Calculations on the Σ3 (771)/(113)[1-10] asymmetric tilt grain boundary in diamond-cubic C with r²SCAN (remark: from thin grains and few k-points, so it can be tenths of an eV off; the two grains' band edges are offset, which narrows the gap; a lower structure may exist; may depend on the cell's size) yield a calculated band gap of 1.85 eV.

With r²SCAN, we obtain for hexagonal aluminum nitride (AlN) (P6_3mc, #186) (wurtzite structure, under a constant hydrostatic pressure of 4 GPa, in shear on (0001) along [1-100], other stresses relaxed, stress and strain counted from the hydrostatic state) (remark: on a k-mesh that may miss the band edges) a calculated Eg at 0% strain in shear of 5.10 eV, a calculated Eg at 1.4% strain in shear of 5.09 eV, a calculated Eg at 3.5% strain in shear of 5.04 eV, a calculated Eg at 7% strain in shear of 4.92 eV, a calculated Eg at 10.5% strain in shear of 4.76 eV and a calculated Eg at 14% strain in shear of 4.60 eV.

With HSE06, we obtain for the Σ19 (116)[1-10] symmetric tilt grain boundary in diamond-cubic Si (remark: from thin grains and few k-points, so it can be tenths of an eV off; a lower structure may exist; may depend on the cell's size) a calculated band gap of 1.23 eV, a highest filled level measured from the bulk valence band maximum of -0.09 eV and a lowest unoccupied level minus the bulk CBM of 0.00 eV.

With r²SCAN, we obtain for cubic germanium (Ge) (Fd-3m, #227) (under a constant hydrostatic pressure of 8 GPa, in tension along [111], other stresses relaxed, stress and strain counted from the hydrostatic state) (remark: on a coarse k-mesh that may miss the band edges) a band gap at the r2SCAN maximum stress of 0.00 eV.

Calculations on rhombohedral aluminum oxide (Al2O3) (R-3c, #167) (corundum-type structure, in tension along [2-1-10], other stresses relaxed) with r²SCAN (remark: on a k-mesh that may miss the band edges) yield a calculated band gap at 12.5% tensile strain of 5.42 eV.

Calculations on monoclinic hafnia (HfO2) (P2_1/c, #14) (baddeleyite structure, axes a < b < c, β = 100°, in biaxial tension in (001), equal strains in the plane, free along its normal) with HSE06 on r2SCAN geometries (remark: on a coarse k-mesh that may miss the band edges) yield a band gap at the r2SCAN maximum stress of 5.66 eV.

Calculations on cleavage on the (10-10) plane of hexagonal boron nitride (BN) (P6_3/mmc, #194) (layered hexagonal structure, cut between atomic planes 1.44 Å apart, with B and N outermost on both sides) with r2SCAN+rVV10 (remark: on a k-mesh that may miss the band edges) yield a calculated energy gap Eg with the separation across the cleavage plane rigidly increased by 1.4 Å of 0.72 eV, a calculated energy gap Eg with the separation across the cleavage plane rigidly increased by 1.9 Å of 0.33 eV, a calculated energy gap Eg with the separation across the cleavage plane rigidly increased by 2.6 Å of 0.00 eV and a calculated energy gap Eg with the separation across the cleavage plane rigidly increased by 3.6 Å of 0.00 eV.

Calculations on GaN (P63mc) (wurtzite structure, under a constant hydrostatic pressure of 4 GPa, in tension along [0001], other stresses relaxed, stress and strain counted from the hydrostatic state) with r²SCAN (remark: on a k-mesh that may miss the band edges) yield a calculated band gap at 12.5% tensile strain of 1.02 eV, a calculated band gap at 15% tensile strain of 0.84 eV, a calculated band gap at 16.2% tensile strain of 0.82 eV and a calculated band gap at 17.5% tensile strain of 0.83 eV.

Calculations on the (101) TB in monoclinic ZrO2 with HSE06 (remark: from thin grains and few k-points, so it can be tenths of an eV off; a lower structure may exist) yield a calculated band gap of 5.41 eV, a highest filled level measured from the bulk valence band maximum of -0.04 eV and a lowest unoccupied level minus the bulk CBM of 0.13 eV.

With PBEsol, we obtain for the (321) twin boundary in rutile SnO2 (remark: from thin grains and few k-points, so it can be tenths of an eV off) a calculated band gap of 0.62 eV.

Calculations on free-standing monolayer 2H-MoS2 with r2SCAN+rVV10 with spin–orbit coupling yield a calculated band gap of 1.73 eV.

With HSE06 on r2SCAN geometries, we obtain for CaF2 (Fm-3m) (fluorite-type structure, in tension along [100], other stresses relaxed) (remark: past the first instability in r2SCAN; on a coarse k-mesh that may miss the band edges) a band gap at the r2SCAN maximum stress of 4.09 eV.